First-principles data

r2SCAN + spin-orbit coupling run on C9H12O4 in P1, No. 1 finished: valence-band spin splitting Δv = 0.00 meV, conduction-band spin splitting = 0.00 meV
r2SCAN + spin-orbit coupling run on CdO9Ra3Ta2 in P-3m1, No. 164 finished: valence-band spin splitting Δv = 0.00 meV, valence-band spin-splitting coefficient α = 0.00 eV Å, conduction-band split-off energy = 0.29 eV, conduction-band spin splitting = 0.00 meV, spin-splitting coefficient αCB = 0.00 eV Å
r2SCAN + spin-orbit coupling run on MgHg2Cl6 in P-1 finished: valence-band spin splitting Δv = 0.00 meV, valence-band spin-splitting coefficient α = 0.00 eV Å, conduction-band spin splitting = 0.00 meV, spin-splitting coefficient αCB = 0.00 eV Å
r2SCAN + spin-orbit coupling run on F7PtSc in P21/c, No. 14 finished: valence-band spin splitting Δv = 0.00 meV, valence-band spin-splitting coefficient α = 0.00 eV Å, conduction-band spin splitting = 0.00 meV, spin-splitting coefficient αCB = 0.00 eV Å
r2SCAN + spin-orbit coupling run on C8H13ClN4O3 in C2 finished: valence-band spin splitting Δv = 0.00 meV, conduction-band spin splitting = 0.00 meV
r2SCAN + spin-orbit coupling run on SrBi2F8 in C2/m finished: valence-band spin splitting Δv = 0.00 meV, valence-band spin-splitting coefficient α = 0.00 eV Å, conduction-band spin splitting = 0.00 meV, spin-splitting coefficient αCB = 0.00 eV Å
r2SCAN + spin-orbit coupling run on Ga4Se3 in Pnnm, No. 58 finished: valence-band spin splitting Δv = 0.00 meV, valence-band spin-splitting coefficient α = 0.00 eV Å, conduction-band spin splitting = 0.00 meV, spin-splitting coefficient αCB = 0.00 eV Å
r2SCAN + spin-orbit coupling run on FFr3H2 in Immm, No. 71 finished: valence-band spin splitting Δv = 0.00 meV, valence-band spin-splitting coefficient α = 0.00 eV Å, conduction-band spin splitting = 0.00 meV, spin-splitting coefficient αCB = 0.00 eV Å
r2SCAN + spin-orbit coupling run on C11H10AuCl4N in P-1, No. 2 finished: valence-band spin splitting Δv = 0.00 meV, valence-band spin-splitting coefficient α = 0.00 eV Å, conduction-band spin splitting = 0.00 meV, spin-splitting coefficient αCB = 0.00 eV Å
r2SCAN + spin-orbit coupling run on Ba2Sn in Fm-3m finished: valence-band spin splitting Δv = 0.00 meV, valence-band spin-splitting coefficient α = 0.00 eV Å, conduction-band spin splitting = 0.00 meV, spin-splitting coefficient αCB = 0.00 eV Å
r2SCAN + spin-orbit coupling run on CaCl2I2K2 in I4/mmm, No. 139 finished: valence-band spin splitting Δv = 0.00 meV, valence-band spin-splitting coefficient α = 0.00 eV Å, conduction-band spin splitting = 0.00 meV, spin-splitting coefficient αCB = 0.00 eV Å
r2SCAN + spin-orbit coupling run on K2PdBr2Cl4 in I4/mmm finished: valence-band spin splitting Δv = 0.00 meV, valence-band spin-splitting coefficient α = 0.00 eV Å, conduction-band spin splitting = 0.00 meV, spin-splitting coefficient αCB = 0.00 eV Å